DFT results

When a (1 0 0)-oriented surface of RhAu₃Cu₄ [C2/m] (slab thickness = 8.0 Å) is calculated with r²SCAN+SOC, the work function is 4.86 eV.

We ran HSE on a film, in (101) orientation, of BaMg (~12 Å thick, outermost Ba replaced by Sr) and found that its work function is 2.71 eV.

We ran HSE on a (0 0 1)-oriented surface of EuNiSi₂ [Cmcm] (slab thickness = 8.0 Å) (remark: not the ground state) and found that its work function is 4.05 eV.

We ran vdW-DF3-opt2 on a (101̄0)-oriented surface of Sc₃RhAl₃Si₂ [P6̄2m] (slab thickness = 11.4 Å) and found that its work function is 3.64 eV.

We ran r²SCAN+rVV10 on the (100) surface of NiCu2Si [I-4m2] (5.4 Å film) and found that its work function is 4.85 eV.

When the (10-10) surface of PdAu3 [P63/mmc] (9.8 Å film) is calculated with AM05, the work function is 5.25 eV.

We ran r²SCAN on a (1 0 0)-oriented surface of Ta₃Mo [I4/mmm] (slab thickness = 6.9 Å) and found that its work function is 4.80 eV.

When the (100) surface of Nb2Te3 [C2/m] (18.6 Å film) is calculated with optB88-vdW, the work function is 4.68 eV.

We ran GGA-PBEsol on a (1 1 1)-oriented surface of MoCr [Fd3̄m] (slab thickness = 13.8 Å) and found that its work function is 4.31 eV.

When the (11-20) surface of MgSc4PdCu2 [R-3m] (9.3 Å film) is calculated with GGA-PBEsol, the work function is 3.66 eV.

We ran r²SCAN+SOC on the (110) surface of Y3Ag2In [P4/mmm] (7.6 Å film) and found that its work function is 3.47 eV.

When a (101̄0)-oriented surface of NbCu₂ [P6/mmm] (slab thickness = 11.0 Å) is calculated with r²SCAN, the work function is 5.13 eV.